1. ZnCdSe2(0 1 0) in Cm, film thickness 10.3 Å: PBEsol average nearest-neighbor distance 2.464 Å, slab thickness between the outermost nuclei 8.845 Å, shortest interatomic distance 2.369 Å